First-principles data

With MS2, we obtain for MgZnTe2 (space group P-4m2) (-0.5% biaxial strain in the (001) plane) a calculated band gap of 1.99 eV.

With r2SCAN, we obtain for YGa2 (space group P6/mmm) a density of states within about 0.2 eV of the Fermi level of 0.361 states/eV per atom, a mean Fermi velocity of 6.849 10⁵ m/s, a Drude plasma energy (mean over directions) of 4.878 eV, a Drude plasma energy (in the basal plane) of 5.128 eV, a Drude plasma energy (along c) of 4.333 eV and a resistivity times mean free path, ρλ (mean over directions) of 15.30 10⁻¹⁶ Ω m².